DFT results

r²SCAN predicts that Cu4 Pd4 Pt1 in I4/mmm has a unit-cell edge length a of 8.090 Å, a c-axis lattice parameter of 3.732 Å, a density ρ of 11.90 g cm⁻³, an average nearest-neighbor distance of 2.646 Å and a closest atom–atom distance of 2.645 Å.
r²SCAN predicts that the (001) surface of CeO in Fm-3m (12.3 Å film) has an average nearest-neighbor distance of 2.446 Å, a film thickness measured between the outermost atomic centers of 10.07 Å and a closest atom–atom distance of 2.389 Å.
SOGGA predicts that Cu1 Hf2 La1 N4 in Cmcm has a ΔH_f of -1.49 eV per atom.
AM05 gives a neutral Te monovacancy (next to 2 Hf and 1 Ti) in a sheet of Hf2 Te8 Ti1 Zr1 (36-atom cell) a density of states within about 0.4 eV of the Fermi energy of 0.425 states/eV per atom.
SevenNet-l3i5+D3(BJ) (machine-learned potential) predicts that Ba2 In2 O5 in C2/m has a ΔH_f of -2.09 eV per atom.
optPBE-vdW predicts that Nb1 O12 Ti5 in C2/m has a density of states within about 0.4 eV of the Fermi energy of 0.463 states/eV per atom.
HSE12s predicts that PbNbO3 in Pm-3m has a density of states within about 0.4 eV of the Fermi energy of 0.278 states/eV per atom.
r²SCAN+D3(BJ) gives a freestanding sheet of Mo2 S5 Te1 W1 in Cm (2 layers) a harmonic mean of the directional hole effective masses of 1.564 m_0.
r²SCAN gives the (100) face of Ag1 Au2 Mg2 in P4/mbm (11.2 Å film) a specific surface energy of 1.15 J m⁻².
GGA-PBEsol predicts that Rh3NiGa2 in P4/mmm has a density of states within about 0.2 eV of the Fermi energy of 0.771 states/eV per atom, a spin polarization ratio near the Fermi energy of -53.41 %, a VRH shear modulus G of 78.16 GPa, an E_Hill of 210.0 GPa, a stiffness matrix element C11 of 279.1 GPa and a stiffness matrix element C12 of 199.9 GPa.
HSE predicts that the (001) surface of MgV4S8 in F-43m (14.6 Å film) (remark: doubtful: it includes the strain energy of another functional's geometry) has a specific surface energy of 0.23 J m⁻².
r²SCAN gives a neutral Ga monovacancy (site 1 of 5) in Au1 Ga7 La2 in P-4m2 (30-atom cell, from the pure elements) an energy of formation of 0.79 eV.
PBEsol+SOC predicts that Ag2 Si2 Tb1 in I4/mmm has a magnetization M of 1.16 μB per atom.
rVV10 gives Co1 Hf8 Rh1 Ru2 in I4/mmm a magnetization M of 0.05 μB per atom.
HSE gives a freestanding sheet of Cr2 Nb1 Se6 (remark: doubtful: this k-mesh is coarse for a metal) a work function of 5.89 eV.
GGA-PBEsol predicts that the (10-10) face of ε-TaN in P-62m (16.5 Å film) has a specific surface energy of 2.97 J m⁻².
r²SCAN+SOC gives Cu1 Ga2 Ni3 Zr2 in P3m1 a density of states within about 0.4 eV of the Fermi energy of 0.523 states/eV per atom.
r²SCAN+SOC predicts that the (101) face of Ta1 V5 W4 in P4/mmm (9.0 Å film) has a work function of 3.95 eV.
GGA-PBEsol gives Pd2 Sr2 Zn3 in C2/m a volume per atom of 21.2 Å3/atom.
HSE gives the (110) face of Ag1 Hf1 Zn1 in I4mm (10.8 Å film) a work function of 4.01 eV.
BEEF-vdW gives Mn substituting for V in VW2 in I4/mmm (1 in 9) a substitution energy E_sub of 0.45 eV.
GGA-PBEsol predicts that the (11-20) surface of InMnVF6 in P312 (8.2 Å film) (remark: doubtful: the cells may differ in a second way, such as a distortion that only some of them made, so their differences needn't come from the stated change) has a calculated energy band gap of 0.15 eV.
GGA-PBEsol predicts that the (100) surface of NbNiSi in P4/nmm (3.5 Å film) has a density of states within about 0.2 eV of the Fermi energy of 0.873 states/eV per atom.
DFT-LDA predicts that Bi-site Mo (site 1 of 2) in Bi4 La8 Sn1 Te3 in R-3m (1 in 8) (remark: doubtful: it includes the strain energy of another functional's geometry) has a substitution energy E_sub of 6.26 eV.
r²SCAN+D3(BJ) predicts that In-site P in thortveitite-type In2Ge2O7 in C2/m (1 in 6) has a substitution energy E_sub of 2.90 eV.
r²SCAN predicts that Hf substituting for Sr (next to 3 Au and 4 Cu) in Sr2AuCu in P21/m (1 in 16) has a substitution energy E_sub of 1.67 eV.
vdW-DF-cx predicts that C2 Hf1 Zr1 in P-3m1 has a density of states within about 0.4 eV of the Fermi energy of 0.155 states/eV per atom.
HSE gives Au-site Cd (next to 7 Al) in Al6 Au3 Co1 in P3m1 (1 in 12) a substitution energy E_sub of 2.10 eV.
GGA-PBEsol gives the (100) face of Nb1 Ti2 Zn1 in I4/mmm (5.9 Å film) a density of states within about 0.2 eV of the Fermi energy of 1.394 states/eV per atom.
GGA-PBEsol predicts that a neutral Cu monovacancy in Ba1 Cu1 N1 in P4_2/mmc (24-atom cell) has a density of states within about 0.4 eV of the Fermi energy of 0.394 states/eV per atom.
BLYP predicts that As substituting for Si (next to 3 Ge, 3 Mo, 2 Si and 2 Ta) in TaMo3Ge4Si4 in Pm (1 in 8) has a density of states within about 0.4 eV of the Fermi energy of 0.183 states/eV per atom.
HSE predicts that the (11-20) face of In5 N1 P2 Sb2 in R3m (4.2 Å film) (remark: doubtful: it includes the strain energy of another functional's geometry) has a specific surface energy of 0.22 J m⁻².